Calculated properties

According to DFT-r2SCAN, the (101) TiIrGe surface (space group Pnma, #62) has a work function of 4.25 eV. At the DFT-r2SCAN level, the (120) ReIr4 surface (space group I4/m, #87) shows a work function of 4.74 eV. According to DFT-r2SCAN, CsSc2ThAsTe3 (space group R3m, #160) has a ρ of 6.13 g/cm3, an energy above the convex hull of competing phases of 58 meV per atom, a cohesive energy (E_coh) of 4.47 eV per atom and a DOS at EF of 0.46 per eV per atom. According to DFT-PBEsol, CuGa (space group P-6m2, #187) has an average volume per atom of 13.4 Å3/atom. According to r²SCAN+rVV10, BaY2Sc2Ru2Sn (space group Cmcm, #63) has a theoretical energy gap of 0.00 eV. According to DFT-HSE06, Y2Si4N7 (space group P1, #1) has a theoretical energy gap of 1.77 eV. According to DFT-r2SCAN, Zr8Nb8SnSb7 (space group P4mm) has an E_f of -0.61 eV per atom. According to r²SCAN+U, scaled to measurement, KMgZrF7 (space group Cmcm, #63) has a Mn²⁺ emission energy (r2SCAN+U) of 2.15 eV. According to DFT-r2SCAN, Ta3O7Br (space group Cmcm, #63) has a theoretical energy gap of 2.09 eV. At the DFT-HSE06 level, Sr5Ta6O20 (space group P-1, #2) shows a theoretical energy gap of 4.29 eV. At the DFT-r2SCAN level, the (001) surface of Ge2SiP4 (space group I-42m) shows a surface formation energy of 0.74 J m⁻². At the r²SCANh level, CaPd3O4 (space group Cmmm, #65) shows an E_f of -1.28 eV per atom. At the r²SCAN+rVV10 level, pyrochlore Pb2Ta2O7 (space group Fd-3m, #227) shows a magnetic moment of 0.00 μB/atom. At the DFT-r2SCAN level, MgSc2SiO6 (space group P21/c, #14) shows a modulus of rigidity of 119 GPa and a Young modulus of 298 GPa. At the r²SCAN+rVV10 level, NiGa2Se4 (space group P-3m1) shows an incompressibility of 40 GPa. According to r²SCAN+rVV10, AcSCl (space group R-3m, #166) has an average volume per atom of 29.2 Å3/atom. According to DFT-r2SCAN, Ta5CN4 (space group P63/mmc, #194) has an incompressibility of 351 GPa. At the r²SCAN+rVV10 level, cotunnite-type SnCl2 shows an E_f of -1.22 eV per atom. As measured, it has a formation enthalpy of -325.1 kJ/mol, or -1.123 eV/atom (298 K). According to RPBE, the (0001) face of skippenite (Bi2TeSe2) (space group R-3m, #166) has a RPBE ΔE_ads(*H) of 1.17 eV. At the DFT-r2SCAN level, CsBa2ReO6 (space group P21/c, #14) shows an incompressibility of 67 GPa. At the r²SCAN with spin-orbit coupling level, Zn4GaAlAs2Se4 (space group C2, #5) shows a r²SCAN-calculated overall uniaxial share of spin polarisation at the valence band edge of 99 %, a CB-edge spin splitting Δc from r2SCAN of 0.000 meV, a linear-in-k spin-splitting parameter of the conduction band edge from r²SCAN of 0.02 eV Å, a Rashba-like share of the spin pattern at the bottom of the conduction band (r2SCAN meta-GGA) of 0.00 % and a valley splitting at the valence band maximum (r2SCAN) of 0.000 meV. According to r²SCANh, Lu4Ta11ReO36 (space group P1, #1) has an average volume per atom of 12.1 Å3/atom. At the r²SCAN+rVV10 level, MgHgZn2Te4 (space group I-4, #82) shows an average volume per atom of 30.9 Å3/atom. According to DFT-r2SCAN, ZnZr6N4 (space group Cmcm) has an incompressibility of 194 GPa.